Computed values

PBEsol ΔSCF on r2SCAN+rVV10 geometries run on pristine ruthenium (0001) substrate, surface Ru atom (bonded to H and 9 Ru; level with the adsorbate-free surface's top heavy atom; one of 2 alike) beside the adsorbed product of the step NMe2* → MeN=CH2* + H* (earlier: NMe2 is adsorbed alone), surface coverage 0.99 nm⁻² (remark: its lab check passed, but had no case like this; the product may have lower forms) finished: Ru 3d5/2 core-level binding energy (CLBE, Fermi-level reference, aligned to one measured peak) = 279.70 eV, ΔBE(Ru 3d5/2) vs. the substrate peak = -0.30 eV
r2SCAN ΔSCF on r2SCAN+rVV10 geometries run on (2×2) phase of fcc-site O on Ir(111) at 1/4 ML coverage, C atom (in C4H10AlO; bonded to 3 H and C; C-C 1.51 Å) of reacted AlMe2(OiPr) (split into C4H10AlO (on Ir and O) and CH3 (on O)), surface coverage 0.98 nm⁻² (remark: not checked against measurements; other products may be lower) finished: core-level C 1s binding-energy shift (relative to C bonded to 3 H and C in gaseous AlMe2(OiPr), after adding the adsorbate-free surface's work function) = -0.66 eV, initial-state part of the C 1s shift (relative to C bonded to 3 H and C in gaseous AlMe2(OiPr), after adding the adsorbate-free surface's work function) = 1.71 eV, final-state (screening) part of the C 1s shift (relative to C bonded to 3 H and C in gaseous AlMe2(OiPr), after adding the adsorbate-free surface's work function) = -2.37 eV
scalar-relativistic r2SCAN run on O–Xe pair (neutral atoms, isolated), lowest electronic state found, interaction energy divided by the bare nuclear Coulomb repulsion (remark: not checked against measurements) finished: interatomic screening function at 1.1 Å separation = 0.00766, interatomic screening function at 1.2 Å separation = 0.00486, interatomic screening function at 1.3 Å separation = 0.00299, interatomic screening function at 1.4 Å separation = 0.00177, interatomic screening function at 1.5 Å separation = 0.000991, interatomic screening function at 1.6 Å separation = 0.000522
r2SCAN run on a stack of amorphous Al2O3 on bixbyite In2O3(001), interface 1 (remark: one small model of the interface; the same calculation in HSE06 missed its lab check) finished: valence band offset (VBM of bixbyite In2O3 less that of amorphous Al2O3) = 0.05 eV, conduction band offset (CBM of amorphous Al2O3 less that of bixbyite In2O3) = 2.65 eV
PBE0-D3(BJ)//ωB97X-D3(BJ) run on gas-phase oxygen transfer Rh(acac)(CO) + N2O → RhO(acac)(CO) + N2, acac: acetylacetonate (remark: the same calculation in ωB97M-V missed its lab check on activation energies; part of the path wasn't followed, so the barrier may be higher) finished: TS enthalpy relative to isolated reactants (triplet surface, T = 298 K) = 97.9 kJ/mol
r2SCAN+rVV10 run on unsupported (1̄11) nanosheet comprising 6 cationic layers of m-ZrO₂ (P21/c), Gd-doped at the slab center, 2 Gd on Zr sites and 1 oxygen vacancy per 44 Å², unpassivated (remark: not checked against measurements) finished: effective coordination number averaged over Gd sites = 6.55, avg. bond length (Gd) = 2.298 Å, average Bader effective charge of Gd = 2.12 e, shortest interatomic distance d(Gd–Gd) = 3.61 Å, nearest oxygen vacancy–gadolinium distance = 1.93 Å, average bond vector change in regions remote from the dopants = 0.07 Å
PBEsol (partly with r2SCAN force constants) + T-matrix and Boltzmann transport run on InP (indium phosphide), C-on-P substitution (C_P), charge -1, defect conc. 1E20 cm-3, w/o free-carrier scattering (remark: the same calculation in r2SCAN missed its lab check on dopants that give free carriers; the defect's scattering is probably a little low) finished: ⟨τ_ph-def⁻¹⟩ at 0.5 THz = 0.0069 ns⁻¹, ⟨τ_ph-def⁻¹⟩ at 1 THz = 0.28 ns⁻¹, ⟨τ_ph-def⁻¹⟩ at 1.5 THz = 6.6 ns⁻¹, ⟨τ_ph-def⁻¹⟩ at 2 THz = 42 ns⁻¹, ⟨τ_ph-def⁻¹⟩ at 3 THz = 47 ns⁻¹
CCSD(T)//ωB97X-D3(BJ) run on vapor-phase elimination of atomic Cl from MoO₂Cl(OH) to give MoO₂(OH) (remark: not checked against measurements; some of this molecule's thresholds have a large triples correction) finished: bond dissociation energy at 0 K = 4.25 eV
HSE06 on r2SCAN+rVV10 geometries run on polar orthorhombic (Pca21) ZrO2 with Dy on 18.8% of the cation sites and compensating vacancies on 4.69% of the O sites, stress-free, one quasi-random Zr26Dy6O61 cell (remark: not checked against measurements; the polar phase is strongly distorted; a more distorted form of the stress-free polar phase is lower; 4f levels left out) finished: theoretical VBM–CBM gap (counting any defect levels) = 5.01 eV
HSE06 on r2SCAN+rVV10 geometries run on wurtzite-structure ZnO with 33.3% of its cation sites occupied by Ca, cell relaxed to zero stress, single Zn₃₂Ca₁₆O₄₈ SQS, all units switched together via the layered hexagonal phase finished: theoretical VBM–CBM gap (at the transition state) = 3.24 eV
LC-ωPBE-D3(BJ)/SMD//B3LYP-D4 run on HCl-mediated Ge–O bond scission in the SiGe model cluster GeH₂(SiH₃)-OH in water, associative mechanism, 3 additional explicit waters, preformed etchant complex at 1 mol/L (remark: this method missed its lab check) finished: complexation free energy at 25 °C (reactant complex minus separated reactants) = 7.9 kJ/mol, free energy of TS1 with respect to the isolated reactants at 25 °C (Ge–Cl formation with 2 H transfers) = 23.5 kJ/mol, free energy of the adduct intermediate relative to the isolated reactants at 25 °C = -2.6 kJ/mol, ΔG of the product complex vs. separated reactants (25 °C) = -5.4 kJ/mol
PBEsol run on B-substituted wurtzite AlN (8.33% of all cation sites) with substitution limited to every second c-plane cation layer, homogeneous ferroelectric switching via the layered hexagonal (h-BN-like) state, Al₄₄B₄N₄₈ supercell, zero external stress (remark: not checked against measurements) finished: polarisation switching barrier = 236.3 meV per formula unit, end-point energy difference of the switching path (final minus initial) at fixed dopant arrangement = 0.0 meV per formula unit
r2SCAN-D4/SMD//B3LYP-D4 with 12 explicit outer waters run on the aqueous equilibrium [Fe(NH3)3(H2O)3]³⁺ + NH3 ⇌ [Fe(NH3)4(H2O)2]³⁺ + H2O (remark: the same calculation in ωB97M-V/SMD missed its lab check; the method's mean absolute error on like measurements is 1.9 log units) finished: decadic logarithm of the complexation constant at 25 °C = 0.4
r2SCAN run on amorphous In-Ga-Zn-O (In:Ga:Zn = 3:1:1), Zn atom (bonded to 4 O; 3.97 Å from the defect) at interstitial H (charge -1; as H on metal; nearest metals In at 1.9 Å, In at 2.0 Å, In at 2.7 Å, Zn at 2.9 Å and In at 3.2 Å) (remark: such values missed their lab check; a learned potential made the glass; usually not the lowest form at this charge; includes a lasting rearrangement of the glass) finished: ⁶⁷Zn quadrupolar coupling constant C_Q = 18.2 MHz, EFG asymmetry parameter η = 0.51
harmonic transition-state theory on RPBE//rev-vdW-DF2 run on dissociation of adsorbed AlHF₂ into AlF₂* and H* on Al-terminated Al₃Ta(110) finished: log10 k_fwd (s⁻¹) at 200 °C = 6.9, log10 k_fwd (s⁻¹) at 300 °C = 8.1, log10 k_fwd (s⁻¹) at 400 °C = 9.0, log10 of the reactive sticking probability at 300 °C = 0.0
PBE0-D3(BJ)//ωB97X-D3(BJ) run on gas-phase dissociative electron attachment e⁻ + Mg(thd) → Mg + thd⁻, thd: 2,2,6,6-tetramethyl-3,5-heptanedionato (remark: not checked against measurements) finished: thermodynamic threshold energy at 0 K = 0.66 eV
LC-ωPBE-D3(BJ)/SMD//B3LYP-D4 with no outer waters run on aqueous conversion of [La(C6H5O7)(H2O)6] (tricapped trigonal prismatic, singlet, ligand bound by 3 carboxyl O, protonated at alcohol O) to [La(C6H5O7)(H2O)5] (dodecahedral, singlet, ligand bound by 1 alcohol OH and 2 carboxyl O, protonated at coordinated alcohol O), balanced by liquid water; ligand, in any protonation state: citrate (remark: not checked against measurements) finished: change in standard Gibbs free energy at 25 °C = -23.6 kJ/mol
transition-state theory on CCSD(T)//PBE0-D3(BJ) run on gas-phase reaction SnCl3(NHtBu) → SnCl3(NH2) + Me2C=CH2 (remark: not checked against measurements) finished: log10 of the high-pressure-limit rate constant in s⁻¹ at 200 °C = -16.4, log10 of the high-pressure-limit rate constant in s⁻¹ at 300 °C = -11.1, log10 of the high-pressure-limit rate constant in s⁻¹ at 400 °C = -7.3
rev-vdW-DF2 run on ScSi (scandium monosilicide) (Cmcm), (021) surface, outer planes as cut: Si/Sc/Sc/Si at depths of 0.0/1.1/1.3/2.4 Å, axes: 4.0 × 9.9 × 3.7 Å (remark: not checked against measurements) finished: surface energy = 1.83 J/m²
rev-vdW-DF2//r2SCAN+rVV10 run on clean (110) surface of tungsten, reaction [C4H10O3P]H* + Mo(NtBu)2(NMe2)2 → [C4H10O3P]Mo(NtBu)2(NMe2)* + HNMe2 (Mo(NtBu)2(NMe2)2 = bis(tert-butylimido)bis(dimethylamido)molybdenum) at a full inhibitor layer of butylphosphonic acid (bound by BuPO3H2 → PC4H10O3* + ½ H2; 5.4 per nm²), less one molecule per cell,, cell footprint 1.48 nm² (remark: not checked against measurements; from a constrained structure, not a true saddle; other bonds change too; the reference layer relaxed to a lower form; the top may be a constrained point on the way into the layer) finished: ΔE_TS (vs. separated reactants) = 0.52 eV, activation barrier relative to the adsorbed state = 1.12 eV
r2SCAN+rVV10 run on a free-standing (110) film of 6 cation layers cut from tetragonal (P42/nmc) HfO2, indexed on a 3.6 × 3.6 × 5.2 Å cell, with 1 H2O taken up on each face per 26 Å² cell (remark: not checked against measurements; it may have no barrier to the lower form; sensitive to the arrangement of H; only metastable; the k-mesh can miss a band edge) finished: IP (surface with the higher vacuum level) = 6.87 eV, ionization energy (IE) on the side with the lower vacuum energy = 6.84 eV, electron affinity χ on the side with the higher vacuum level = 2.26 eV, electron affinity of the surface with the lower vacuum level = 2.23 eV, theoretical VBM–CBM gap (counting any surface states) = 4.61 eV
DD-PBE0 on HSE06 geometries run on β-silicon nitride, complex of a Ti-on-Si substitution and a missing N atom (Ti_Si–v_N), charge -3, spin 1, on the N site with 3 Si at a mean 1.74 Å, about Cs symmetry, nucleus: Si with 4 N at 1.67 to 1.77 Å, 2.95 Å from the atom with the most spin, mean of 2 alike (remark: the ground state is unsure) finished: spin density integrated over the atom's Voronoi cell = 0.024 electrons
BEEF-vdW on rev-vdW-DF2 geometries run on pristine (111) facet of Cu, ordered monolayer of the carboxylic acid C12H25NO2 (R-COOH → RCOO* + ½ H2, R = 11-aminoundecyl), molecular coverage 5.21 nm⁻², 2 per periodic cell (remark: not checked against measurements) finished: reaction energy per molecule relative to the uncoated surface and gas-phase molecules (negative = favorable) = -0.97 eV, WF of the uncoated surface = 4.99 eV
transition-state theory on optB88-vdW//r2SCAN+rVV10 run on a-Ta₂O₅ slab with 4.7 surface OH per nm², trimethoxy(propyl)silane adsorbed, cell footprint 1.27 nm² (remark: not checked against measurements; one patch of a glass that a learned potential made; the slab has a lower form) finished: Arrhenius E_des for intact molecular desorption at 250 °C = 1.60 eV, lg(k_des/s⁻¹), molecular desorption, T = 150 °C = 2.6, lg(k_des/s⁻¹), molecular desorption, T = 250 °C = 6.2, lg(k_des/s⁻¹), molecular desorption, T = 350 °C = 8.7, lg(k_des/s⁻¹), molecular desorption, T = 450 °C = 10.4